Computed values

Task: estimate the DFT-r2SCAN result for the (10-10) face of Ti2AlN (space group P63/mmc, no. 194).
Answer: work function Φ 3.95 eV

Q: What does DFT-r2SCAN give for La4SnSe3 (space group I4/mmm, no. 139)?
A: The volume is 30.4 Å^3/atom.